{"formula": "bare monoclinic HfO2(001)", "case": "surface Hf atom (bonded to 6 O; 0.9 Å below the adsorbate-free surface's top heavy atom) beside reacted SiHMe3 (split into C3H9Si (on Hf and O) and H (on Hf)), coverage 0.95 per nm²", "xc": "r2SCAN on r2SCAN+rVV10 geometries", "remark": "the surface is metastable, as it has a lower form; other products may be lower", "ground-state Bader charge of Hf [e]": 2.63, "Bader charge of Hf with the core hole (hole charge included) [e]": 2.77}